DFT results

Crystal, Space group, Method, Remark, Energy of mixing from LaCl3 and YCl3 in the P63/m structure [meV/atom]
LaYCl6, P-6, PBE, doubtful: it includes the strain energy of another functional's geometry, 11.21